{"compound": "amorphous Si2N2O with 1.7 NH2, 3.4 OH and 3.4 NH per nm²", "system": "reaction NH2* + MeOH → OMe* + NH3 (surface group's replacement), cell area 1.18 nm²", "method": "RPBE//r2SCAN+rVV10", "remark": "not checked against measurements; one patch of a glass that a learned potential made", "E_rxn at the preferred site among those considered (non-interacting reactants to non-interacting products) [eV]": -0.44}
{"compound": "V_As close to the interface of Al2O3 and As-terminated In0.5Ga0.5As(001)", "system": "6.8 Å into the In0.5Ga0.5As from interface 1, the upper As-terminated (001) face of In0.5Ga0.5As against Al2O3, site bonded to 2 Ga + 2 In", "method": "r2SCAN meta-GGA", "remark": "one site in one model; includes a wider rearrangement of the stack; the same calculation in HSE06 missed its lab check", "effective correlation energy U (negative for negative-U behavior), charge state -1 [eV]": 0.34}